Simulation summary

Crystal	Space group	System	expt.	Theory	Theoretical E_gap [eV]
YRhPb	P4/nmm	-	-	HSE	0.00
Hf2CrAuC	P4/mmm	at 4 GPa	-	HSE12s	0.00
TiWS2Te2	P-6m2	-	-	optB88-vdW	0.00
InGa3P2Sb2	C2	-	-	revPBE0	1.81
Y3PdAg2	P4/mmm	on the lattice of Y3PdZn2	-	r²SCAN	0.00
LaYPt2	Amm2	+0.8% biaxial strain in the (001) plane	-	HISS	0.00
In2O3	C2/m	+1.5% uniaxial strain along [100]	unstrained In2O3 (bixbyite): band gap = 2.7 eV (approximate, at zone centre, ARPES)	HSE	2.06
Li2CdSiSe3Te	Cm	-	-	HSE	2.33
β-MoSi2	-	-	-	B1WC	0.73
TaW	Pmm2	-	-	HSE	0.00
WNiB	Cmcm	-	-	GGA-PBEsol	0.00
CaBi2ZrO6	R3	-	-	LDA	3.15